Computed values

crystal & theory & density of states N(E) averaged over approximately EF ± 0.2 eV [states/eV per atom] \\
\hline
modderite (cobalt arsenide) & DFT-PBE & 0.717 \\